Q: What does r2SCAN give for the (111) surface of Y3AgF10 [Fm-3m]?
A: The internal bond length r of CO(ads) is 1.125 Å.

Q: What does r2SCAN give for the (1 1 -1) face of PdAl4F15 (palladium aluminum fluoride) [C2/c]?
A: The internal bond length r of CO(ads) is 1.123 Å.

Q: What does r2SCAN give for the (01-12) face of AlRhF6 (aluminum rhodium fluoride) [R-3]?
A: The internal bond length r of CO(ads) is 1.117 Å.

Task: estimate the r2SCAN result for the (2 0 -1) face of PdAl2F8 (palladium aluminum fluoride) [C2/m].
Answer: internal bond length r of CO(ads) 1.127 Å